Within r2SCAN, monoclinic Ru₃Nb₆Ce (space group C2/m, No. 12) is found to have a mean atomic volume of 17.5 Å^3/atom.
rhombohedral Os₉Re (space group R3m, No. 160) was studied in r2SCAN, where its shear modulus μ equals 274 GPa and its Young's modulus equals 677 GPa.
triclinic TiCuBr₆ (space group P1̄, No. 2) was studied in r2SCAN+rVV10, where its mean atomic volume equals 30.9 Å^3/atom.
tetragonal Zn₃Sm₂Li₁₀ (space group I4/mmm, No. 139) was studied in PBEsol, where its Hubbard-I f-to-conduction-band excitation energy equals 4.8 eV.